DFT results

diamond-cubic Ge in Fd-3m, In on Ge's site next to In on Ge's site, net spin 0 μB at charge 0 and 1 μB at charge -1 by r2SCAN + one-dimensional multiphonon theory with HSE06 coupling (remark: the pair isn't bound at some charges; other routes probably dominate; such values missed their lab check badly, and real capture can be far faster) => σ_n (direct multiphonon, 300 K, q = 0) 1.1e-16 cm²
Si2N2O in Cmc21, Ni on Si's site, net spin 5 μB at charge +1 and 4 μB at charge 0 by DD-r2SCAN + one-dimensional multiphonon theory with HSE06 coupling (remark: the spin is unsure; from an extrapolated curve; near or past the s-wave limit, so it only shows fast capture; such values missed their lab check badly, and real capture can be far faster) => direct multiphonon-emission cross section for valence-band hole capture at 300 K, q = 0 1.4e-14 cm²
monoclinic HfO2 in P2_1/c, In–H complex (In_Hf–H_i), spin magnetic moments of 1 and 0 μB in charge states +1 and 0, respectively by HSE06 + one-dimensional multiphonon theory (remark: the host also self-traps holes; from an extrapolated curve; such values missed their lab check badly, and real capture can be far faster) => direct multiphonon-emission cross section for valence-band hole capture at 300 K, q = 0 3.4e-16 cm², direct multiphonon-emission cross section for valence-band hole capture at 150 K, q = 0 5.2e-17 cm², direct multiphonon-emission cross section for valence-band hole capture at 450 K, q = 0 8.5e-16 cm², direct multiphonon hole capture coefficient at 300 K for the defect in charge state 0 2.2e-09 cm³/s, E_a of the hole-capture cross-section σ_p(T) around 300 K (initial charge state q = 0) 0.07 eV
zinc-blende Si0.5Ge0.5, P–vacancy complex (P_Ge–V_Si), chemically ordered alloy, total spin moment of 1 μ_B in the 0 charge state and 2 μ_B in the -1 charge state by HISS + one-dimensional multiphonon theory with HSE06 coupling (remark: the spin is unsure; the carrier changes its orbital on the way; other routes probably dominate; such values missed their lab check badly, and real capture can be far faster) => σ_n (direct multiphonon, 300 K, q = 0) 3.1e-22 cm²
wurtzite GaN, Zn–vacancy complex (Zn_Ga–V_Ga), net magnetization 2 μB (q = -2), 1 μB (q = -3), metastable geometry for q = -3 by DD-r2SCAN + one-dimensional multiphonon theory with HSE06 coupling (remark: the pair isn't bound at some charges; such values missed their lab check badly, and real capture can be far faster) => σ_n (direct multiphonon, 300 K, q = -2) 3.2e-21 cm²
cubic Y2O3, substitutional Sn on the Y site (Sn_Y), 6-coordinate Y site, mean Y–O bond length 2.28 Å, spin-only moments 0 μB (charge -1) and 1 μB (charge -2) by r2SCAN + one-dimensional multiphonon theory with HSE06 coupling (remark: one charge is never the lowest (negative U); such values missed their lab check badly, and real capture can be far faster) => σ_n (direct multiphonon, 300 K, q = -1) 1.5e-22 cm²
cubic Sc2O3, substitutional N on the O site (N_O), net magnetization 1 μB (q = +4), 2 μB (q = +3), metastable geometry for q = +4 by DD-r2SCAN + one-dimensional multiphonon theory with HSE06 coupling (remark: may be a broken-symmetry spin state; one charge is never the lowest (negative U); an unsure charge correction; the carrier changes its orbital on the way; from an extrapolated curve; the repulsion is overstated; such values missed their lab check badly, and real capture can be far faster) => direct multiphonon-emission cross section for valence-band hole capture at 300 K, q = +3 1.7e-22 cm²
ceria (CeO2) in Fm-3m, substitutional Sc on the Ce site (Sc_Ce), spin magnetic moments of 1 and 0 μB in charge states 0 and -1, respectively by HISS + one-dimensional multiphonon theory with HSE06 coupling (remark: the carrier changes its orbital on the way; from an extrapolated curve; near or past the s-wave limit, so it only shows fast capture; such values missed their lab check badly, and real capture can be far faster) => direct multiphonon-emission cross section for valence-band hole capture at 300 K, q = -1 1e-13 cm²
tetragonal SrTiO3 in I4/mcm, substitutional Al on the Ti site (Al_Ti), spin magnetic moments of 2 and 1 μB in charge states +1 and 0, respectively by HISS + one-dimensional multiphonon theory with HSE06 coupling (remark: one charge is never the lowest (negative U); depends on the cell's size; may include a distortion of the host itself; from an extrapolated curve; other routes probably dominate; such values missed their lab check badly, and real capture can be far faster) => σ_n (direct multiphonon, 300 K, q = +1) 1.1e-22 cm²
3C-SiC in F-43m, substitutional Sc on the Si site (Sc_Si), spin magnetic moments of 1 and 0 μB in charge states 0 and -1, respectively by HSE06 + one-dimensional multiphonon theory (remark: from an extrapolated curve; near or past the s-wave limit, so it only shows fast capture; such values missed their lab check badly, and real capture can be far faster) => direct multiphonon-emission cross section for valence-band hole capture at 300 K, q = -1 1.2e-13 cm², direct multiphonon-emission cross section for valence-band hole capture at 150 K, q = -1 2.3e-13 cm², direct multiphonon-emission cross section for valence-band hole capture at 450 K, q = -1 8.4e-14 cm², direct multiphonon hole capture coefficient at 300 K for the defect in charge state -1 1.1e-06 cm³/s, E_a of the hole-capture cross-section σ_p(T) around 300 K (initial charge state q = -1) -0.02 eV
anatase (TiO2), substitutional Mg on the Ti site (Mg_Ti), spin magnetic moments of 1 and 0 μB in charge states +1 and 0, respectively by HISS + one-dimensional multiphonon theory with HSE06 coupling (remark: the same atoms are lower as another defect; other routes probably dominate; such values missed their lab check badly, and real capture can be far faster) => σ_n (direct multiphonon, 300 K, q = +1) 6.5e-22 cm²
beta-Ga2O3 in C2/m, Sn on Ga's site next to a vacancy of O, on the Ga site with 4 O neighbours at a mean 1.84 Å and the O site with 3 Ga neighbours at a mean 1.91 Å, net spin 1 μB at charge +2 and 0 μB at charge +1, in a metastable form at charge +2 by HISS + one-dimensional multiphonon theory with HSE06 coupling (remark: one charge is never the lowest (negative U); the pair isn't bound at some charges; the host also self-traps holes; the repulsion is overstated; such values missed their lab check badly, and real capture can be far faster) => direct multiphonon-emission cross section for valence-band hole capture at 300 K, q = +1 9.7e-22 cm²
HfZrO4 in Pc, C on O's site next to interstitial H, on the O site with 2 Hf + 2 Zr neighbours at a mean 2.19 Å, net spin 1 μB at charge 0 and 0 μB at charge -1, in a metastable form at charge 0 by HISS + one-dimensional multiphonon theory with HSE06 coupling (remark: one charge is never the lowest (negative U); the host also self-traps holes; from an extrapolated curve; other routes probably dominate; such values missed their lab check badly, and real capture can be far faster) => direct multiphonon-emission cross section for valence-band hole capture at 300 K, q = -1 6.7e-23 cm²
hexagonal La2O3, substitutional Sn on the La site (Sn_La), spin magnetic moments of 1 and 0 μB in charge states 0 and -1, respectively by DD-r2SCAN + one-dimensional multiphonon theory with HSE06 coupling (remark: one charge is never the lowest (negative U); the host also self-traps holes; other routes probably dominate; such values missed their lab check badly, and real capture can be far faster) => direct multiphonon-emission cross section for valence-band hole capture at 300 K, q = -1 1.5e-22 cm²
diamond cubic Si in Fd-3m, C–F complex (C_i–F_i), spin magnetic moments of 1 and 0 μB in charge states 0 and -1, respectively by HSE06 + one-dimensional multiphonon theory (remark: from an extrapolated curve; other routes probably dominate; such values missed their lab check badly, and real capture can be far faster) => direct multiphonon-emission cross section for valence-band hole capture at 300 K, q = -1 6e-22 cm², direct multiphonon-emission cross section for valence-band hole capture at 150 K, q = -1 8.6e-23 cm², direct multiphonon-emission cross section for valence-band hole capture at 450 K, q = -1 4.5e-21 cm², direct multiphonon hole capture coefficient at 300 K for the defect in charge state -1 9.3e-15 cm³/s, E_a of the hole-capture cross-section σ_p(T) around 300 K (initial charge state q = -1) 0.11 eV
B4 ZnO, substitutional As on the O site (As_O), spin magnetic moments of 1 and 0 μB in charge states +4 and +3, respectively by DD-r2SCAN + one-dimensional multiphonon theory with HSE06 coupling (remark: it has rearranged away from the named sites; one charge is never the lowest (negative U); the same atoms are lower as another defect; an unsure charge correction; the repulsion is overstated; such values missed their lab check badly, and real capture can be far faster) => direct multiphonon-emission cross section for valence-band hole capture at 300 K, q = +3 1e-22 cm²